Q: What does r2SCAN+U+rVV10 give for tetragonal Cu2RuO5 in #107?
A: The highest magnetic moment on any atom is 0.64 Bohr magnetons, the μ0M is 0.00 T and the energetic preference for ferromagnetism over the lowest-lying alternative ordering is -165 meV per magnetic atom.

Task: estimate the DFT (r2SCAN) result for tetragonal Ba6Sb3O2 in #139.
Answer: theoretical density 5.12 g cm⁻³, energy relative to the most stable decomposition products 46 meV atom⁻¹, atomization energy per atom 4.13 eV per atom and Fermi-level density of states 0.58 per eV per atom

Q: What does r2SCAN+rVV10 give for HgSnSe in Cmme (remark: with most of the surface rearranged)?
A: The elongation of the crystal's equilibrium form is 1, the Wulff shape flatness is 1.066, the area fraction of the dominant facet family in the Wulff shape is 24 %, the weighted surface energy γ̄ (Wulff shape) is 0.39 J/m^2, the 5 nm particle formation energy is -0.196 eV per atom and the Wulff shape sphericity Ψ is 0.96.

Q: What does DFT (r2SCAN) give for the (1 0 1) face of tetragonal Ca16TiGe15N32 in #82?
A: The γ_surf is 1.6 J/m^2.

Task: estimate the G0W0 with spin-orbit coupling result for zircon-type ZrSiO4.
Answer: calculated VBM–CBM gap 7.3 eV
Experiment gives it a band gap of 6.5 eV (body-centred tetragonal, approximate experimental value).

Q: What does hybrid DFT (HSE06) give for tetragonal yttrium oxytelluride in #139?
A: The calculated VBM–CBM gap is 1.7 eV.

Q: What does r2SCAN+rVV10 give for rhombohedral BiSc(BO3)2 in #148?
A: The heat of formation is -2.7 eV per atom.

Task: estimate the DFT (r2SCAN) result for Mo3FeB3 in Cmcm.
Answer: incompressibility 300 GPa

Task: estimate the the study of adsorption in HSE06 (starting from r2SCAN's structures) result for the (20-1) surface of WGeAs in C2/m.
Answer: ΔE_H* (HSE06) -0.56 eV

Q: What does hybrid DFT (HSE06) give for monoclinic BiInO4 in #13?
A: The calculated direct gap Eg^dir is 1.28 eV, the calculated electronic band gap Eg with SOC included is 1.31 eV, the theoretical density is 8.30 g cm⁻³ and the energy relative to the most stable decomposition products is 59 meV atom⁻¹.

Task: estimate the DFT (r2SCAN) result for cubic ZrTi15N16 in #229.
Answer: rigidity modulus 196 GPa and Young's modulus of elasticity 481 GPa

Q: What does r2SCAN+rVV10 give for PrZnSbO in P4/nmm?
A: The heat of formation is -1.9 eV per atom.

Q: What does DFT (r2SCAN) give for the (0 0 1) face of monoclinic CoTh3Te2 in #12 (no spin)?
A: The γ_surf is 0.8 J/m^2.

Q: What does r2SCAN+rVV10 give for PtSe in P42/m?
A: The net magnetic moment μ is 0.0 Bohr magnetons per atom.

Task: estimate the DFT (r2SCAN) result for Co4Pd3 in R-3m.
Answer: heat of formation 0.1 eV per atom

Task: estimate the DFT (r2SCAN) result for the (10-11) face of rhombohedral Ag24S8BrF7 in #146 (remark: perhaps lowered by a distortion).
Answer: γ_surf 0.3 J/m^2

Q: What does DFT (r2SCAN) give for the (10-10) face of hexagonal Zr5CuSn3 in #193?
A: The workfunction is 4.3 eV.

Q: What does r2SCAN+rVV10 give for rhombohedral strontium orthoborate in #167?
A: The theoretical density is 4.33 g cm⁻³, the energy relative to the most stable decomposition products is -87 meV atom⁻¹ and the atomization energy per atom is 6.38 eV per atom.

Task: estimate the DFT (r2SCAN) result for tetragonal TaPd12In3 in #123.
Answer: heat of formation -0.5 eV per atom

Q: What does DFT (r2SCAN) give for trigonal YTiSbO6 in #149?
A: The average volume per atom is 12 Å³/atom.

Task: estimate the DFT (r2SCAN) result for the (0001) face of rhombohedral MgTiN2 in #166.
Answer: VBM depth below vacuum 2.4 eV

Task: estimate the r2SCAN+rVV10 result for the (100) surface of KAg2Te2 in P21/m.
Answer: workfunction 4.6 eV

Q: What does DFT-PBEsol give for rhombohedral Ni4Ga3Ge in #146?
A: The 300 K nanowire resistivity for a square cross section 8 nm on a side is 24.8 μΩ-cm.

Task: estimate the PBE0 result for Sr3CaO4 in Pm-3m (remark: without LO-TO splitting).
Answer: highest-frequency Γ mode without LO–TO splitting 351 cm-1